Simulation summary

## hexagonal CsCu3S4 (P6/mmm, hexagonal)
r2SCAN+rVV10 results
formation energy per atom: -0.4 eV/atom

## monoclinic Cs2NiO3 (C2/m, monoclinic)
r²SCAN results
computed bandgap energy: 1.0 eV

## triclinic PdSc6I10 (P-1, triclinic)
r2SCAN+rVV10 results
formation energy per atom: -1.3 eV/atom

## tetragonal strontium sulfate (I-42m, tetragonal)
HSE06 results
net spin moment: 0.0 μB per atom